Simulation summary

Si–C bond-breaking reaction of Si(OH)3-CH2SiH3 (a cluster modeling SiC or SiCO) with OH⁻ in water, 3 further explicit waters, etchant at 1 mol/L, associative path by ωB97M-V/C-PCM//B3LYP-D4 (remark: this method missed its lab check; the change with temperature is unreliable) → log₁₀(k_TST/s⁻¹) per bond (80 °C, [etchant] = 1 M) -0.6
solid Ca(C14H23)2(thf) (C14H23 has SMILES CC(C)c1cc(C(C)C)c(C(C)C)[cH-]1), molecular crystal, space group C2/c, 2 formula units per primitive cell, hypothetical packing copied from the Sr analogue by PBE0-D4//rev-vdW-DF2 (remark: the same calculation in rev-vdW-DF2 missed its lab check on differences between like compounds) → sublimation energy at 0 K without ZPE 145.0 kJ/mol, subl. enthalpy (298 K, ΔE_static − 2RT approximation) 140.0 kJ/mol, dispersion component (D4) of the static energy of sublimation 160.3 kJ/mol
gaseous TaBr4, name: tantalum tetrabromide by ωB97M-V without VV10//ωB97X-D3(BJ) → total dipole moment 0.00 D
zinc-blende GaAs [F-43m], vacancy of As next to a vacancy of Ga, in its lowest form at each charge by DD-r2SCAN → lowest principal elastic dipole moment at charge 0 (positive sign: defect expands the lattice) -2.7 eV, second-largest principal component of the elastic dipole tensor for charge state 0 (positive if the defect expands the lattice) 1.8 eV, P1 in the 0 charge state (elastic dipole principal values ordered P1 ≥ P2 ≥ P3, positive for dilatation of the crystal) 1.8 eV
rhombohedral LiTaO3 (lithium metatantalate) [R3c], LiNbO3-type structure, in compression along [2-1-10], other stresses relaxed by DFT (r2SCAN) → lowest elastic wave modulus when strained 14% in compression 16.3 GPa
Y3Rh3Ga8 [Immm], r2SCAN structure, axes a < b < c by r2SCAN + SOC + Boltzmann transport with a constant mean free path (remark: not checked against measurements) → Δρ⊥/ρ0 (orbital, averaged over three axes, Bλ = 100 T·nm) 3.7 %, Δρ⊥/ρ0 (orbital, averaged over three axes, Bλ = 1000 T·nm) 86 %, orbital LMR at B × MFP = 100 T nm (mean of three axes) 1.7 %, orbital LMR at B × MFP = 1000 T nm (mean of three axes) 26 %
TiCl4 on AlN(0001) where each top Al atom carries either NH2 (three in four) or NH3 (one in four), coverage 1.00 per nm², intact by HSE06-D3//r2SCAN+rVV10 (remark: not checked against measurements; the slab has an unscreened polarization field) → adsorbate binding energy Eb (more negative = stronger binding) -0.55 eV
α-quartz SiO2 [P3221], C on Si's site next to interstitial H, charge +1, C1 symmetry, local vibrational mode: the 6th highest of 6, mostly of atoms other than the defect's H and C, in a phonon gap by DFT (r2SCAN) → fraction of the mode's kinetic energy on one O atom 0.97 Å from the defect H atom 0.51, kinetic energy fraction of the mode localized on a Si atom near the defect 0.38
Sn_Al substitutional defect at the Σ5 (310)[001] symmetric tilt GB in CuAl2 (θ), most stable site, one solute atom per 0.91 nm² by DFT (r2SCAN) → distance between the tin solute and its closest aluminum neighbor 2.78 Å, distance between the tin solute and its closest copper neighbor 2.89 Å, Bader charge of solute Sn -0.42 e, Voronoi volume VV of solute Sn 18.6 Å3
CCHCHCC adsorbed on the Al-terminated RuAl(100) surface by RPBE//rev-vdW-DF2 (remark: the same calculation in rev-vdW-DF2 missed its lab check) → ΔE_form (ref. CH4(g) and H2(g)) 9.01 eV
amorphous InGaZnO4, Ga atom (neighbours O at 1.84, 1.88, 2.01 and 2.02 Å; H at 1.67 Å; nearest metal Zn at 3.11 Å; 1.67 Å from the defect) at an O vacancy holding one H (charge -1; as H on metal; the missing O was bonded to 1 In, 1 Ga and 2 Zn; nearest metals Ga at 1.7 Å, Zn at 2.0 Å, Zn at 2.4 Å, In at 3.1 Å and Ga at 3.2 Å) by LAK on r2SCAN geometries (remark: such values missed their lab check; a learned potential made the glass; it may ionize in a larger cell; metals trap two of the electrons, and in HSE06 such forms are almost never as stable as charge +1) → C_Q(⁷¹Ga) 22.7 MHz, quadrupolar asymmetry parameter ηQ 0.40
wurtzite AlN with La on 16.7% of the cation sites, (0001) film at -1% biaxial strain, one quasi-random Al40La8N48 cell, uniform polarization reversal through the layered hexagonal structure by HSE06 on r2SCAN+rVV10 geometries → calculated band gap Eg (at the transition state) 2.8 eV
Gd,F-codoped polar orthorhombic ZrO2 (Pca2₁) with Gd on 6.25% of cation sites and F on 3.12% of anion sites, stress-free, one quasi-random Zr30Gd2O62F2 cell by DFT (r2SCAN) (remark: not checked against measurements) → ε∞ (mean) 4.92
shorted PbTiO3 FeCAP (P4mm phase, (001) orientation) with SrO-terminated SrRuO3(001) on both sides, 17 cation planes thick, ending in TiO2, cubic perovskite SrRuO3 strained to fit the film, abrupt single-domain model, with Sn in place of all the outermost cations at its top interface by PBEsol on r2SCAN+rVV10 geometries (remark: not checked against measurements) → ΔE (Pup state minus P_down state) 0.37 J/m2
4-atom cobalt nucleus on the clean monoclinic HfO2(-111) surface, lowest heaped or upright form by r2SCAN+rVV10 → min. d(Co–Co), intracluster 2.23 Å, shortest bond length to surface O 1.92 Å, net atomic charge summed over the cluster, Bader method 0.43 e, μ_spin(cluster), Hirshfeld 6.4 μ_B, energy to detach the cluster from the support with its shape held frozen (positive if bound) 5.26 eV
the gas-phase dissociative ionization e⁻ + SiMe(OEt)2 → SiMe(OEt) + OEt⁺ (rearranged) + 2 e⁻ by CCSD(T)//ωB97X-D3(BJ) (remark: not checked against measurements) → thermochemical threshold Eth(0 K) 9.66 eV
HCl adsorbed on the Al-terminated Al3Ti(110) surface by r2SCAN+rVV10//rev-vdW-DF2 (remark: the same calculation in rev-vdW-DF2 missed its lab check on binding energies) → harmonic free energy of adsorption at 10 Pa and 200 °C 0.68 eV, harmonic free energy of adsorption at 10 Pa and 300 °C 0.87 eV, harmonic free energy of adsorption at 10 Pa and 400 °C 1.05 eV
hydrogen transfer from adsorbed CHNH to the Si-terminated (10-11) surface of hexagonal MoSi2 to form adsorbed CNH by harmonic transition-state theory on r2SCAN+rVV10//rev-vdW-DF2 (remark: the same calculation in rev-vdW-DF2 missed its lab check on barriers) → log10 of the forward rate constant in s⁻¹ at 200 °C -0.7, log10 of the forward rate constant in s⁻¹ at 300 °C 1.8, log10 of the forward rate constant in s⁻¹ at 400 °C 3.5, common logarithm of the rate constant of the back reaction in s⁻¹ per site, at 300 °C and unit coverages 3.3
bare NiSi(010) surface, indexed in Pnma with b as the shortest axis, reaction RuO4 → RuO3* + O*, 1.13 nm² cell by optB88-vdW//r2SCAN+rVV10 (remark: r2SCAN+rVV10 missed its lab check on barriers; a higher saddle may lie on the way; a structure isn't fully relaxed; other bonds change too; the slab has a lower form) → saddle-point energy relative to the isolated reactants -6.97 eV, maximum activation energy from any minimum along the reaction path 0.02 eV
Ruddlesden-Popper phase Ca4Hf3O10, stress-free, space group P21/c, the ideal Ruddlesden-Popper cell's axes a ≤ b by DFT-PBEsol (remark: the same calculation in r2SCAN+rVV10 missed its lab check; the Ruddlesden-Popper cell can't hold tilts that may lower it) → frequency of the soft mode polarized along a 174 cm⁻¹, frequency of the b-polarised soft phonon 174 cm⁻¹, soft-mode frequency along the c axis 130 cm⁻¹, ratio of the soft-mode dielectric strength to the ionic permittivity along a 0.15, soft-mode share of the b-axis lattice permittivity 0.15, c-axis soft-mode contribution normalized to the c-axis ionic dielectric constant 0.10
Pca2₁ ZrO2 with 3.12% Sr on cation sites, compensated by vacancies on 1.56% of O sites, clamped to the polar phase's (001) plane at -1% biaxial strain, in its own lowest orientation, one quasi-random Zr31SrO63 cell by DFT-PBEsol (remark: not checked against measurements) → calculated band gap Eg (counting any defect levels) 3.5 eV
the reaction Mo(CH2CHCH2)Cp(CO)2* + O* → MoCp(CO)2* + CH2CH(CH2)O* on Mo(321) by harmonic transition-state theory on rev-vdW-DF2 (remark: this method missed its lab check on barriers; the barrier may be far too high, as the path may not begin at the reactant's lowest pose; only an estimate, as no saddle converged) → log10 k_fwd (s⁻¹ per site, unit coverages) at 200 °C -23.0, log10 k_fwd (s⁻¹ per site, unit coverages) at 300 °C -16.6, log10 k_fwd (s⁻¹ per site, unit coverages) at 400 °C -12.1, common logarithm of the rate constant of the back reaction in s⁻¹ per site, at 300 °C and unit coverages -11.4
ZB indium arsenide, erbium substitutional on indium, neutral charge state by DFT (r2SCAN) → Er-As bond length (4 nearest As atoms) 2.74 Å
an isolated pair of neutral Ar and Nb atoms, lowest electronic state found, relative to the separate atoms by scalar-relativistic r2SCAN (remark: not checked against measurements) → interaction energy at a separation of 0.25 Å 7997.4 eV, interaction energy at a separation of 0.3 Å 5267.0 eV, interaction energy at a separation of 0.35 Å 3675.8 eV, interaction energy at a separation of 0.4 Å 2581.9 eV, interaction energy at a separation of 0.45 Å 1837.1 eV, interaction energy at a separation of 0.5 Å 1348.2 eV